Computed values

Within DFT (r2SCAN), Pt$_3$TeO$_8$ [P6$_3$mc, no. 186] is found to have a mean Bader charge (Pt) of 1.59 e, a mean Bader charge (Te) of 2.38 e and a mean Bader charge (O) of -0.89 e.
Within DFT (r2SCAN), intermetallic CaMg$_4$In$_2$ [P4$_2$/mnm, no. 136] is found to have a reflectance (450 nm) of 70 %, a reflectance (550 nm) of 70 %, a reflectance (633 nm) of 67 % and a reflectance (650 nm) of 68 %.
ZnNa$_2$Ge$_2$Se$_6$ [I4/mcm, no. 140] was studied in r²SCAN+rVV10, where its elastic constant (C11) equals 30.9 GPa, its elastic constant (C12) equals 17.6 GPa, its elastic constant (C13) equals 7.6 GPa, its elastic constant (C33) equals 83.3 GPa, its elastic constant (C44) equals 9.5 GPa and its elastic constant (C66) equals 17.1 GPa.
Within r²SCAN+U, strontium cobalt iron oxide (Sr$_3$CoFe$_2$O$_9$) [C2/m, no. 12] is found to have a formation energy of -2.12 eV/atom.
cesium manganese telluride (Cs$_2$Mn$_3$Te$_4$) [Ibam, no. 72] was studied in r²SCAN+rVV10, where its distance to the next valence band of its spin equals 0.01 eV.
CsCo2PdBr8 [R-3] was studied in r²SCAN+U+rVV10, where its electron mass (in the ab plane) equals 5.8 m_e and its electron mass (along c) equals 9.2 m_e.
Within r²SCAN+rVV10, rubidium neptunium bromide (RbNpBr$_6$) [C2/m, no. 12] is found to have an electron effective mass of 3.50 m_e.
SrCa3Pt [Cmmm] was studied in DFT (r2SCAN), where its field gradient Vzz (Sr) equals -0.52 ×10²¹ V/m², its field gradient's asymmetry (Sr) equals 0.14, its quadrupole coupling size (Sr) equals 3.83 MHz and its highest NQR line (Sr) equals 0.637 MHz.
Within DFT (r2SCAN), Mg2CuZn2 [Cmc21] is found to have a width of hyperbolic range of 0.00 eV and a mean interband ε2 from 800 to 2500 nm of 66.
Within r²SCAN+rVV10, C$_8$H$_5$F [P2$_1$, no. 4] is found to have a distance to the next valence band of 0.00 eV.
Within DFT (r2SCAN), Fr2Na3H5 [C2/m] is found to have a mean Bader basin volume (Fr) of 45.2 Å³, a mean Bader basin volume (Na) of 10.9 Å³ and a mean Bader basin volume (H) of 20.5 Å³.
LiZnPO$_4$·H$_2$O [Pna2$_1$, no. 33] was studied in DFT (r2SCAN), where its distance to the next valence band equals 0.00 eV.
rubidium gold chloride (RbAuCl$_2$) [P6$_3$/mmc, no. 194] was studied in r²SCAN+rVV10, where its distance to the next valence band equals 0.00 eV.
TiPd2Al3 [P4/mmm] was studied in DFT (r2SCAN), where its field gradient Vzz (Ti) equals 3.87 ×10²¹ V/m², its field gradient's asymmetry (Ti) equals 0.00, its quadrupole coupling size (Ti) equals 23.1 MHz, its highest NQR line (Ti) equals 4.95 MHz, its field gradient Vzz (Pd) equals 2.25 ×10²¹ V/m² and its field gradient's asymmetry (Pd) equals 0.00.
Within DFT (r2SCAN), chromium(III) carbodiimide [R$\bar{3}$c, no. 167] is found to have a gap slope with pressure of 9.0 meV/GPa, a computed gap slope with log volume of -0.82 eV, a computed least direct gap slope with log volume of -1.03 eV, a log moment slope with log volume of 0.21 and a hydrostatic bulk modulus of 90.4 GPa.
Sc4Co2NiGa [R-3m] was studied in DFT (r2SCAN), where its log moment slope with log volume equals 1.23 and its hydrostatic bulk modulus equals 98.4 GPa.